W2CoIrSi2 (space group R-3m), with the lattice vectors of W2CoNiSi2
functional: hybrid DFT (HSE06)
DOS within ~0.2 eV of EF: 0.400 states/eV per atom